Simulation summary

formula  symmetry  system  theory  trap level Et − Ev (0/-) [eV]  trap depth Ec − Et (0/-) [eV]
ullmannite-type IrSbSe  P2₁3, no. 198  P_Se center  r2SCAN with HSE06 band edges  0.01  1.89